Calculated properties

formula & space group & case & method & energy relative to the unstrained structure [meV atom⁻¹] & mean biaxial stress (tension positive) [GPa] \\
\hline
trigonal Te & P3121 & +3.6% biaxial strain in the (0001) plane, other dimensions held & DFT (LDA) & 14.28 & 2.085 \\